DFT results

barium zirconium titanium oxide (Ba2ZrTiO6) (Fm-3m)
functional: r2SCAN
O 2p electron count per atom (filled states): 5.1
centroid of the occupied O 2p PDOS (E_VBM = 0): -1.84 eV

silver copper gallium fluoride (AgCuGaF6) (C2/c)
functional: r2SCAN+U
Ga 4p electron count per atom (filled states): 0.5
centroid of the occupied Ga 4p PDOS (E_VBM = 0): -5.73 eV
F 2p electron count per atom (filled states): 5.6
centroid of the occupied F 2p PDOS (E_VBM = 0): -4.49 eV

intermetallic ScCuAuZn (F-43m)
functional: r2SCAN
Zn 3d electron count per atom (filled states): 10
occupied Zn 3d band center relative to the Fermi level: -7.41 eV

Fe2TiO5 (P1)
functional: r2SCAN+U
Fe 3d electron count per atom (filled states): 5.6
centroid of the occupied Fe 3d PDOS (E_VBM = 0): -5.61 eV
Ti 3d electron count per atom (filled states): 1.9
centroid of the occupied Ti 3d PDOS (E_VBM = 0): -3.66 eV
O 2p electron count per atom (filled states): 5.1
centroid of the occupied O 2p PDOS (E_VBM = 0): -2.93 eV

Ce5Cm3N8 (R-3m)
functional: r2SCAN
Ce 5d electron count per atom (filled states): 1.6
occupied Ce 5d band center relative to the Fermi level: -2.91 eV
Ce 4f electron count per atom (filled states): 1.0
occupied Ce 4f band center relative to the Fermi level: -1.00 eV
occupation number n_6d per Cm atom: 1.5
occupied Cm 6d band center relative to the Fermi level: -2.81 eV

C10H14Cu2I2N4Se2 (P21/c)
functional: r2SCAN+rVV10
Cu 3d electron count per atom (filled states): 9.8
centroid of the occupied Cu 3d PDOS (E_VBM = 0): -1.21 eV
C 2p electron count per atom (filled states): 2.6
centroid of the occupied C 2p PDOS (E_VBM = 0): -6.80 eV
N 2p electron count per atom (filled states): 2.6
centroid of the occupied N 2p PDOS (E_VBM = 0): -6.89 eV

TlS2AtO8 (C2/m)
functional: r2SCAN
At 6p electron count per atom (filled states): 3.2
centroid of the occupied At 6p PDOS (E_VBM = 0): -2.74 eV
O 2p electron count per atom (filled states): 4.8
centroid of the occupied O 2p PDOS (E_VBM = 0): -3.16 eV

Hg3Te2IBr (C2/m)
functional: r2SCAN+rVV10
Hg 5d electron count per atom (filled states): 9.9
centroid of the occupied Hg 5d PDOS (E_VBM = 0): -6.30 eV
Te 5s electron count per atom (filled states): 1.9
centroid of the occupied Te 5s PDOS (E_VBM = 0): -10.93 eV
Te 5p electron count per atom (filled states): 4.5
centroid of the occupied Te 5p PDOS (E_VBM = 0): -2.23 eV